First-principles data

Calculations on strontium germanide (Sr5Ge3) in I4/mcm with r2SCAN + SOC (remark: The undoped crystal's own electrons and holes change the coefficient by 10 μV/K or more up to 10²¹ per cm³ at 300 K, up to 10²¹ at 600 K and up to 10²¹ at 900 K, and the second set's often at heavier doping and lower temperature too. Those values, of which some even have their sign reversed, hang on the overlap, and on giving electrons and holes the same relaxation time. r2SCAN can close a real gap. HSE06 gives these bands no gap) yield an intrinsic Seebeck coefficient at room temperature of 17 μV/K, an intrinsic Seebeck coefficient at 600 K of 7 μV/K and an intrinsic Seebeck coefficient at 900 K of -10 μV/K.

With r2SCAN, we obtain for InGa7As8 in F-43m a mean onsite force constant of the indium atoms of 164 N/m, a mean onsite force constant of the gallium atoms of 145 N/m and a mean onsite force constant of the arsenic atoms of 175 N/m.